| compound | method | remark | hopping diffusion barrier E$_{hop}$ along the lowest-barrier direction [eV] |
|---|---|---|---|
| a single Cl adatom on Cu(100) | r2SCAN+rVV10 | this method missed its lab check on barriers | 0.121 |
| Ir adatom on Ir(1 ML)/Ru(0001), pseudomorphic | PBEsol | not checked against measurements; the added element's arrangement is assumed | 0.382 |